Simulation summary

With DFT (PBEsol), we obtain for La2Al2Se3S (Cm) (remark: doubtful) an average high-frequency dielectric constant of 14.57 and an isotropically averaged refractive index n(λ → ∞) of 3.818.

Calculations on Lu2AsBi (R-3m) ((0001) in-plane biaxial strain of +2.4%, no out-of-plane cell relaxation) with r2SCAN meta-GGA yield a mean nearest-neighbour distance of 2.971 Å, a minimum distance from As to its nearest neighbors of 2.926 Å and a longest center-to-vertex distance in the As coordination polyhedron of 2.926 Å.

With r2SCAN meta-GGA, we obtain for ScCuHfS4 (Imma) a frequency of the lowest Γ-point optical mode (negative values denote imaginary frequencies) of 63.42 cm-1, an orientation-averaged phonon thermal conductivity at 300 K of 5.146 W/(m·K) and an orientation-averaged phonon thermal conductivity at 300 K for isotopically pure material of 5.163 W/(m·K).

Calculations on AuAlSe2 (I-42d) with DFT-LDA (remark: doubtful: it includes the strain energy of another functional's geometry) yield a formation energy of -0.42 eV/atom.

With r2SCAN meta-GGA, we obtain for CaSn2Br6 (R-3m) a calculated band gap of 2.39 eV.

Calculations on Cu2Al3 (P-3m1) with AM05 yield a calculated band gap of 0.00 eV.

Calculations on Ca4Bi6O13 (Amm2) (at 5 GPa) with HSE06 hybrid DFT yield an average volume per atom of 15.3 Å3/atom.

With r2SCAN meta-GGA, we obtain for Li4TeS3 (P1) a mass per unit volume of 2.565 g/cm3, a mean nearest-neighbour distance of 2.388 Å, a lattice constant a of 4.410 Å, a unit cell dimension b of 5.911 Å, a c-axis length of 6.463 Å and an average distance between each S atom and its closest neighbour of 2.259 Å.

With DFT (PBEsol), we obtain for tetragonal Fe2B (I4/mcm) a formation energy of -0.38 eV/atom. Experiment gives Fe2B (I4/mcm) a formation enthalpy of -71.2 kJ/mol, or -0.246 eV/atom (tetragonal).

With DFT (PBEsol), we obtain for WMo2Cr (F-43m) (-0.75% (001) biaxial strain) an elastic strain energy of 3.020 meV atom⁻¹ and a direction-averaged in-plane stress σip (positive for tension) of -4.387 GPa.

Calculations on Hf2CuIn (P4/mmm) with HISS yield a D(E) averaged from about 0.2 eV below to about 0.2 eV above EF of 0.395 states/eV per atom, a ⟨vF⟩ of 3.194 10⁵ m/s, a G_Hill of 39.11 GPa, a polycrystalline Young's modulus (Hill) of 105.8 GPa, a C11 of 159.3 GPa and a C12 of 88.60 GPa.

With HISS, we obtain for KBa2TlI6 (R3) a calculated band gap of 4.99 eV.